In0.75Ga0.25As0.5625P0.4375/In0.75Al0.25P heterostructure, pseudomorphic on GaAs0.5625Sb0.4375(110) by HSE06 + SOC -> conduction band offset Ec(In0.75Al0.25P) − Ec(In0.75Ga0.25As0.5625P0.4375) 0.444 eV, valence band offset Ev(In0.75Ga0.25As0.5625P0.4375) − Ev(In0.75Al0.25P) 0.411 eV, calculated bandgap of In0.75Ga0.25As0.5625P0.4375 0.917 eV, calculated bandgap of In0.75Al0.25P 1.772 eV
In0.25Al0.1875Ga0.5625As/In0.375Al0.625As0.75Sb0.25 on AlP0.5Sb0.5(001) by HSE06 + SOC -> conduction band offset Ec(In0.375Al0.625As0.75Sb0.25) − Ec(In0.25Al0.1875Ga0.5625As) 0.432 eV, valence band offset Ev(In0.25Al0.1875Ga0.5625As) − Ev(In0.375Al0.625As0.75Sb0.25) -0.185 eV, calculated bandgap of In0.25Al0.1875Ga0.5625As 1.082 eV, calculated bandgap of In0.375Al0.625As0.75Sb0.25 1.329 eV
In0.25Al0.75Sb/InAs0.9375P0.0625 on AlSb(001) by HSE06 + SOC -> conduction band offset Ec(InAs0.9375P0.0625) − Ec(In0.25Al0.75Sb) -1.441 eV, valence band offset Ev(In0.25Al0.75Sb) − Ev(InAs0.9375P0.0625) 0.306 eV, calculated bandgap of In0.25Al0.75Sb 1.350 eV, calculated bandgap of InAs0.9375P0.0625 0.215 eV
KTa0.75Nb0.25O3/CaHf0.5Ti0.5O3 heterostructure, pseudomorphic on SrTiO3(001) by a dielectric-dependent hybrid + SOC (remark: this method failed a lab check: barrier for electrons) -> conduction band offset Ec(CaHf0.5Ti0.5O3) − Ec(KTa0.75Nb0.25O3) 1.390 eV
GaAs/Al0.625Ga0.375As heterostructure, pseudomorphic on Al0.625Ga0.375As(001) by HSE06 + SOC -> conduction band offset Ec(Al0.625Ga0.375As) − Ec(GaAs) 0.313 eV, valence band offset Ev(GaAs) − Ev(Al0.625Ga0.375As) 0.373 eV, calculated bandgap of GaAs 1.283 eV, calculated bandgap of Al0.625Ga0.375As 1.969 eV
Cd0.5Mg0.5S0.5Se0.5/CdS on InP(001) by HSE06 + SOC -> conduction band offset Ec(CdS) − Ec(Cd0.5Mg0.5S0.5Se0.5) -0.540 eV, valence band offset Ev(Cd0.5Mg0.5S0.5Se0.5) − Ev(CdS) -0.022 eV, calculated bandgap of Cd0.5Mg0.5S0.5Se0.5 2.653 eV, calculated bandgap of CdS 2.092 eV
In0.375Ga0.625As/AlAs0.8125Sb0.1875 heterostructure, pseudomorphic on InP(110) by HSE06 + SOC -> conduction band offset Ec(AlAs0.8125Sb0.1875) − Ec(In0.375Ga0.625As) 0.801 eV, valence band offset Ev(In0.375Ga0.625As) − Ev(AlAs0.8125Sb0.1875) 0.227 eV, calculated bandgap of In0.375Ga0.625As 0.575 eV, calculated bandgap of AlAs0.8125Sb0.1875 1.603 eV
SrSnO3/BiScO3 heterostructure, pseudomorphic on SrSnO3(001) by a dielectric-dependent hybrid + SOC (remark: this method failed a lab check: barrier for electrons) -> conduction band offset Ec(BiScO3) − Ec(SrSnO3) 0.547 eV